Simulation summary

Crystal; Space group; Case; Functional; Remark; Result
Mo(HN(CH3)2)(NH2) adsorbed on Mo/N-terminated β-Mo2N(001); -; -; rev-vdW-DF2; this method missed its lab check; energy of formation from Mo(s), CH4(g), NH3(g) and H2(g) 0.83 eV
cleavage of the SiH(OH)-Si backbond by OH⁻ in water on an edge of the H-capped Si10 cage model of Si(100); -; 3 added explicit waters, c(etchant) = 1 mol/L, along the associative path; r2SCAN-D4/SMD//B3LYP-D4; "this method missed its lab check; the change with temperature is unreliable"; log10 of the reaction rate per bond in 1/s from the Eyring equation at 80 °C with 1 M etchant 3.7
La_Hf–V_O complex at the 180° (110) domain wall in orthorhombic Pca2_1 HfO2; -; with the tetragonal pattern reversed and the polar layers in register, charge +1, defect at (0, 0, 0) and (0.25, -0.25, 0.25) of the non-polar parent's cell, 3-fold O site, one defect per 73 Å² of wall, wall moving with oxygen crossing the cation plane; r2SCAN on r2SCAN+rVV10 geometries; "not checked against measurements; depends on the cell's width"; clean-wall barrier for an equal wall area 0.283 eV
hexagonal La2O3; -; missing La atom, charge -2, spin 1/2, about Cs symmetry, nucleus: O with 4 La at 2.36 to 2.55 Å and 1 O at 2.41 Å, part of the defect, 2.41 Å from the atom with the most spin; DFT-HSE06; "this charge is never the stable one; the state is in doubt"; "isotropic hyperfine parameter a for ¹⁷O -41.5 MHz; anisotropic ¹⁷O hyperfine coupling constant b (A∥ = a + 2b) -46.5 MHz; ¹⁷O CQ -5.24 MHz; EFG asymmetry (Vxx − Vyy)/Vzz 0.13; atomic spin population (Voronoi partitioning) 0.287 electrons; spin-up minus spin-down s occupation in the atom's PAW sphere 0.007 electrons"
hydroxyl-covered anatase TiO2(001) with a terminal OH density of 4.7 × 10¹⁴ cm⁻²; -; "C atom (in C4H12N, which has no bond to the surface; bonded to 2 H, N and C) of reacted BuNH2 (turned into C4H12N (with H from the slab, with no bond to the surface)), adsorbate coverage of 0.78 per nm²"; PBEsol ΔSCF on r2SCAN+rVV10 geometries; "the real surface's full reconstruction is left out; other products may be lower"; C 1s core ionization energy (relative to the vacuum level of the surface with no adsorbate, calibrated using one experimental peak) 292.15 eV
Σ19 (331)[1-10] symmetric tilt grain boundary in diamond-cubic Si; -; -; DFT-r2SCAN; not checked against measurements; work of separation (W_sep) 3.09 J/m^2
hafnon (HfSiO4); -; missing Si atom, total spin moment of 1 μB in the -1 charge state and 2 μB in the -2 charge state, with a metastable structure in the -2 charge state; HISS; one charge is never the lowest (negative U); "mass-weighted lattice relaxation ΔQ between the -1 and -2 charge states 3.75 amu^½ Å; largest shift in atomic position between the relaxed -1 and -2 charge states 0.18 Å"
orthorhombic Lu3BC3; Cmcm; relaxed using the r2SCAN functional, a the shortest axis and c the longest; r2SCAN + Boltzmann transport with a constant mean free path; "this method missed its lab check; the bands' parts of the mean Hall coefficient nearly cancel, so unequal scattering could change even its sign"; "effective carrier density derived from the magnitude of the averaged Hall coefficient at 295 K 1.40 ×10²² cm⁻³; carrier Hall mobility normalised to a mean free path of 1 nm at 295 K 0.820 cm2/V·s"
transition state of the gas-phase reaction Zr(N(CH3)2)4 + SiH3NHSiH3 → Zr(N(SiH3)2)(N(CH3)2)3 + HN(CH3)2; -; "singlet path; second reactant: a molecular model of an imide bridge; surface modeled: silicon nitride"; ωB97X-D3(BJ); -; "absolute value of the imaginary frequency 1008 cm^-1; Σq_Hirshfeld (atoms of reactant 1) 0.11 e"
the gas-phase dissociation Ta(NtBu)Cl3 → Ta(NtBu)Cl2 + Cl; -; -; r2SCAN-D4//ωB97X-D3(BJ); not checked against measurements; BDE(0 K) 4.97 eV
amorphous In-Ga-Zn oxide (In:Ga:Zn = 4:2:3); -; In atom (bonded to 6 O at 2.10 to 2.43 Å), defect-free, quenched sample 2; LAK on r2SCAN geometries; "such values missed their lab check, which had only other elements; a learned potential made the glass; the sign means little, as η is near 1"; C_Q (e²qQ/h) of ¹¹⁵In 255 MHz
gas-phase reaction SnCl3(NH2) → SnCl3 + NH2; -; -; a collision-limit estimate on ωB97M(2)//PBE0-D3(BJ); not checked against measurements; "log10 of an upper bound on the high-pressure rate constant in s⁻¹ at 200 °C -16.1; log10 of an upper bound on the high-pressure rate constant in s⁻¹ at 300 °C -10.2; log10 of an upper bound on the high-pressure rate constant in s⁻¹ at 400 °C -6.1"
the second transition state in the aqueous oxidation of the Si-Si bond of Si(SiH3)2(OH)-SiH3 (a cluster model of silicon) by peracetic acid; -; "3 further explicit waters, etchant at 1 mol/L, multistep oxidation; at this point: Si-O forms, Si-Si breaks and O-O breaks"; B3LYP-D4/C-PCM; -; "internuclear distance of the scissile Si–Si bond to the leaving group 2.420 Å; absolute value of the imaginary frequency 288 cm^-1"
c-BN; -; native N interstitial, charge 0, spin 1/2, about D2 symmetry, nucleus: B with 4 N at 1.56 to 1.59 Å, 2.84 Å from the atom with the most spin, mean of 4 alike; DFT-HSE06; in a test radical the isotropic part was over 25% off the all-electron value; "a_iso(¹¹B) 0.61 MHz; axial part b of the boron-11 hyperfine tensor (where A∥ = a + 2b) 0.83 MHz"
the transition state of the gas-phase oxidative addition RhCl(PF3)2 + N2H4 → Rh(NH2)2Cl(PF3)2; -; singlet path; ωB97X-D3(BJ); spin-contaminated; "absolute value of the imaginary frequency 693 cm^-1; Σq_Hirshfeld (atoms of reactant 1) -0.02 e; magnitude of the net spin population on the first reactant's atoms 0.41"
alpha-quartz SiO2; P3_221; Cr_i migration, path: the lowest for long-range travel along one line, charge 0; DFT-r2SCAN; "a rival form or path lies close; not checked against measurements"; ΔVm (> 0 if the migration barrier rises under compression) -11.3 Å³
zinc-blende GaSb; F-43m; As on Ga's site; G0W0 from r2SCAN + r2SCAN+rVV10 relaxation energies; "an unsure finite-size correction; spin-orbit coupling matters here, and is left out; not converged with the cell's size; not checked against measurements"; (+/0) level relative to the valence band maximum 0.47 eV
reaction RhCl(PF3)2(g) + 1/2 H2O(g) → Rh(s) + 2 PF3(g) + 1/4 O2(g) + HCl(g); -; -; ωB97M(2) with measured sublimation enthalpies; the same calculation in ωB97M-V missed its lab check; ΔH_rxn(298 K) 1.02 eV
SiHMe3 adsorbed on fluorinated β-Ga2O3(010), with 2.9 terminal F and 8.7 bridging F per nm²; -; molecular adsorption, coverage 0.73 nm⁻²; r2SCAN+rVV10; "not checked against measurements; the surface is metastable, as it has a lower form; at best metastable, as a reacted form is lower in r2SCAN+rVV10"; E_ads (negative for stable adsorption) -1.20 eV
intermediate state in Si-O bond cleavage by F⁻(aq) in SiO2 modeled as the cluster Si(OSiH3)2(OH)-OH; -; "3 further explicit waters, etchant at 1 mol/L, associative path; at this point: adduct"; ωB97M-V/SMD//B3LYP-D4; -; "Wiberg bond order between the central Si and the leaving O 0.68; IAO atomic charge at the Si centre 1.90 e; IAO-derived partial atomic charge on the O being displaced -0.88 e; WBI(Si–F, new bond) 0.46"
bare Ru(0001); -; Cl atom (bonded to 3 Ru of the surface) of the adsorbed product of the step TaCl5 → TaCl4* + Cl*, coverage 0.99 per nm²; r2SCAN+rVV10; the product may have lower forms; "minimum Cl–Ru bond distance to the substrate 2.46 Å; longest Cl–Ru bond length to the surface 2.49 Å; height h above the top non-H atom of the adsorbate-free slab 1.9 Å"
the gas-phase ion-pair formation e⁻ + AlCl2(OH2) → AlCl(OH2)⁺ + Cl⁻ + e⁻; -; -; CCSD(T)//ωB97X-D3(BJ); not checked against measurements; reaction threshold energy from thermochemistry at 0 K 7.56 eV
CuAu-type LiBi; -; (001) single crystal, transport along [100], fully diffuse surface scattering (p = 0); r2SCAN + a Boltzmann size-effect model; "not checked against measurements; its bulk resistivity comes from a calculation that missed its lab check"; "thin-film resistivity at 295 K and 5 nm thickness 11.9 uOhm cm; thin-film resistivity at 295 K and 10 nm thickness 10.9 uOhm cm; thin-film resistivity at 295 K and 20 nm thickness 10.4 uOhm cm"
HCl-dosed hydroxylated m-ZrO2(-111), 4.5 bridging OH/nm² before dosing and 4.5 HCl/nm² adsorbed; -; surface area of 1.33 nm² per cell; r2SCAN+rVV10; "a rebuilt layer, which a real surface needn't reach; from a provisional projection"; "pre-modification mean ICOHP of the back bonds to O that survive, at surface Zr that becomes bonded to 1 added Cl -3.93 eV; ICOHP_avg,after of retained Zr–O back bonds for surface Zr coordinated by 1 added Cl -4.01 eV"